| crystal | symmetry | case | functional | remark | result |
|---|---|---|---|---|---|
| HfO₂ with the monoclinic P21/c structure and dual cation substitution by Al (12.5%) and W (6.25%) | - | stress-free, Hf₂₆Al₄W₂O₆₄ SQS supercell, one configuration | DFT-PBEsol | - | mean static k value at fixed strain 19.8; smallest principal value of ε_r^S (static) 15.5; intermediate principal component of the static permittivity tensor (clamped) 19.8; maximum principal value of the clamped static dielectric tensor (constant strain) 24.0 |
| cubic Y2O3 | Ia-3 | Zr on Y's site next to Zr on Y's site, in its lowest form at each charge | DD-r2SCAN | the supercell may bias an open shell's anisotropy; not checked against measurements | lower bound over defect orientations of the formation energy change per unit tensile biaxial strain in the (001) plane, charge -1, Fermi level at VBM 48 meV/%; (dE_f/dε_∥)_max over orientations, (001) biaxial strain, tension positive, q = -1, E_F = E_VBM 65 meV/%; lowest slope of formation energy vs. tensile strain among defect orientations, uniaxial stress along [110], charge -1, Fermi level at the valence band maximum -11 meV/%; max. dE_f/dε over orientations (uniaxial stress ∥ [110], tensile ε > 0, q = -1, E_F = E_VBM) 50 meV/% |
| tetragonal (P42/nmc) ZrO2 with La on 9.38% of the cation sites and V on 9.38% of the cation sites | - | stress-free, one quasi-random Zr26La3V3O64 cell | HSE06 on r2SCAN+rVV10 geometries | the same calculation in r2SCAN+rVV10 missed its lab check; the polar phase is strongly distorted; the tetragonal cell is distorted, and is tetragonal only on average | energy above the polar orthorhombic phase (Pca2_1) -40.4 meV per formula unit |
| Ge(100)-2×1 with the dangling bond of every dimer atom saturated by one H | - | etch step (*Ge)2(*GeH)GeF + HCl(g) → (*Ge)2GeClF + *GeH2 (HCl breaking the Ge-Ge dimer bond), cell area 1.28 nm² | transition-state theory on HSE06-D3(BJ)//r2SCAN+rVV10 with a ωB97M-V cluster correction | r2SCAN+rVV10 missed its lab check on barriers | log10 k (k in s⁻¹, reaction from the adsorbed state, 25 °C) -15.7; log10 k (k in s⁻¹, reaction from the adsorbed state, 250 °C) -3.5; log10 k (k in s⁻¹, reaction from the adsorbed state, 600 °C) 3.1 |
| formation of Al(CH₃)₂* and H* from AlH(CH₃)₂* on the Al/Rh-terminated RhAl(110) slab with CH₂CHCH₂ preadsorbed at a surface density of 3.0 nm⁻² | - | supercell area of 1.01 nm² | r2SCAN+rVV10//rev-vdW-DF2 | this method puts whole depositions too far uphill | reaction energy with each species adsorbed separately -0.18 eV |
| ZrN | Fm-3m | B migration by the interstitial mechanism, at rest B takes a site of N and pushes that atom out | r2SCAN+rVV10 + harmonic transition-state theory on rescaled r2SCAN geometries and vibrations | not checked against measurements; most of the impurity would be trapped at vacancies, so a measured diffusivity would be lower | log10 diffusivity (m²/s, T = 100 °C) -42.6; log10 diffusivity (m²/s, T = 400 °C) -26.6; log10 diffusivity (m²/s, T = 800 °C) -19.1; Arrhenius activation energy E_a of diffusion at 400 °C 2.66 eV; log₁₀[D₀/(m² s⁻¹)] at 400 °C -6.6 |
| H⁺ release from aqueous [Pb(C₆H₅O₂)(H₂O)₂]⁺ to form dissolved [Pb(C₆H₄O₂)(H₂O)₂] | - | ligand, in any protonation state: catecholate | PBE0-D3(BJ)/SMD//B3LYP-D4 with no outer waters and a literature proton hydration energy | the same calculation in ωB97M-V/SMD missed its lab check; the method's mean absolute error on like measurements is 4.1 log units | pK_a at 25 °C 4.9 |
| amorphous In-Ga-Zn oxide (In:Ga:Zn = 3:2:1) | - | O atom (neighbours Ga at 1.92 Å (which has 5 O), In at 2.06 Å (5 O), In at 2.12 Å (5 O); 2.67 Å from the defect) at interstitial H (charge -1; as H on metal; nearest metals Zn at 1.7 Å, In at 1.8 Å, In at 2.6 Å, In at 3.3 Å and Ga at 3.7 Å) | LAK on r2SCAN geometries | such values missed their lab check; a learned potential made the glass; usually not the lowest form at this charge | ¹⁷O quadrupole coupling constant (C_Q) 3.88 MHz; asymmetry parameter of the nuclear quadrupole interaction 0.61 |
| Sn-substituted Pca2₁ HfO₂, 6.25% of cation sites | - | ε_xx = ε_yy = 0% referred to the polar phase's (001) plane, this phase's own lowest-energy orientation, one SQS realization, Hf₃₀Sn₂O₆₄ | r2SCAN+rVV10 | - | ECN of Sn 6.6; mean Sn bond length 2.116 angstrom; ECN of Hf 6.8; mean Hf bond length 2.132 angstrom; ECN of O 3.4; mean O bond length 2.129 angstrom |
| a bilayer of WSSe (Se-W-S from the bottom) on WSSe (S-W-Se from the bottom) sliding from AbA BcB to AbA CaC stacking | - | at +4% biaxial strain, sites lettered from the bottom, anions in capitals | optB86b-vdW | not checked against measurements; sensitive to the choice of valence shells | E_DW (shear wall, FK model) 0.859 eV/nm; FK-model line energy of a tensile stacking boundary 1.361 eV/nm; Frenkel–Kontorova soliton width for a tensile wall 5.93 nm |
| gas-phase dissociative electron attachment e⁻ + MgCp(SiMe3) → MgCp⁻ + SiMe3 | - | - | r2SCAN-D4//ωB97X-D3(BJ) | not checked against measurements | minimum energy thermochemically required for the reaction at 0 K 1.48 eV |
| amorphous In-Zn oxide (In:Zn = 2:1) | - | In atom (bonded to 5 O; 3.17 Å from the defect) at interstitial H (charge +1; as a hydroxyl; nearest metals Zn at 2.4 Å, In at 2.8 Å, In at 2.8 Å, In at 2.9 Å and In at 3.2 Å) | DFT-r2SCAN | such values missed their lab check, which had only other elements; a learned potential made the glass; the sign means little, as η is near 1 | C_Q(¹¹⁵In) 202 MHz; asymmetry parameter of the nuclear quadrupole interaction 0.99 |
| a-InGaZnO (In:Ga:Zn = 2:3:1) | - | O atom (of a hydroxyl; neighbours Ga at 1.91 Å (which has 4 O), In at 2.25 Å (5 O), Zn at 2.45 Å (5 O); H at 0.982 Å; 0.98 Å from the defect) at interstitial H (charge +1; as a hydroxyl; nearest metals Ga at 2.5 Å, In at 2.7 Å, In at 2.9 Å, Zn at 3.1 Å and Ga at 3.1 Å) | r2SCAN with a full core hole | such values missed their lab check; a learned potential made the glass | O K-edge absorption onset shift relative to the same atom without the defect 2.04 eV; O K-edge absorption centroid shift relative to the same atom without the defect 0.99 eV |
| a-InGaO (In:Ga = 1:1) | - | Ga atom (bonded to 5 O; to 4 O without the defect; 2.48 Å from the defect) at interstitial H (charge -1; as a hydroxyl; nearest metals Ga at 2.3 Å, Ga at 2.5 Å, In at 2.6 Å, Ga at 2.6 Å and In at 2.9 Å) | HSE06 on r2SCAN geometries | such values missed their lab check; a learned potential made the glass; metals trap two of the electrons, and in HSE06 such forms are almost never as stable as charge +1; includes a lasting rearrangement of the glass | gallium-71 quadrupolar coupling C_Q 22.8 MHz |
| diamond cubic Si | Fd-3m | interstitial Si, net spin 1 μB at charge +1 and 0 μB at charge 0, in a metastable form at charge 0 | DFT-HSE06 | one charge is never the lowest (negative U); such values missed their lab check | reorganization energy in charge state +1, from the optimized geometry of charge state 0 0.43 eV; reorganization energy in charge state 0, from the optimized geometry of charge state +1 0.20 eV |
| cubic scandium oxide | - | vacancy on the Sc sublattice paired with N at the O position, charge +2, on the Sc site with 6 O at 2.08 to 2.16 Å, atom: Sc with 5 O at 2.01 to 2.11 Å, 2.3 Å from the defect | PBEsol ΔSCF on r2SCAN geometries | such values missed their lab check, which had only other elements | Sc 2p binding energy shift with respect to the corresponding site in the pristine bulk 0.45 eV; Sc 2p core-level binding energy shift relative to the average over Sc sites in the perfect crystal 0.43 eV |